Simulation summary

With DFT (r2SCAN), we obtain for Ta2MnRu3 (space group P4/mmm) a net magnetic moment of 0.77 μB per atom.

With DFT (r2SCAN), we obtain for CaFeSi2O6 (space group C2/c) (spins ferromagnetic) a net magnetic moment of 0.40 μB per atom.

With DFT (LDA), we obtain for Co2PtCu (space group Pmmm) a net magnetic moment of 0.90 μB per atom.

With OFR2, we obtain for Co3Ga (space group Pm-3m) (-1% (001) biaxial strain) a net magnetic moment of 1.02 μB per atom.

Calculations on Eu3Sn2Se2Te3 (space group C2/m) with DFT (r2SCAN) yield a net magnetic moment of 2.10 μB per atom.

With LDA+U+SOC, we obtain for CmCl3 (space group P63/m) a net magnetic moment of 1.65 μB per atom.

With PBEsol+SOC, we obtain for Fe2Pd3Ni3 (space group Pmmm) a net magnetic moment of 1.15 μB per atom.

With optB88-vdW, we obtain for Fe2Au5Si (space group Pbam) (remark: not the ground state) a net magnetic moment of 0.73 μB per atom.

Calculations on cubic CaVO3 with SCAN yield a net magnetic moment of 0.20 μB per atom.

Calculations on CrS (space group P63/mmc) with r2SCAN+rVV10 (remark: not the ground state) yield a net magnetic moment of 1.98 μB per atom.

With PBEsol+SOC, we obtain for MnGe4 (space group Fmmm) a net magnetic moment of 0.00 μB per atom.

With DFT (PBEsol), we obtain for PtCo2 (space group Fd-3m) a net magnetic moment of 1.30 μB per atom.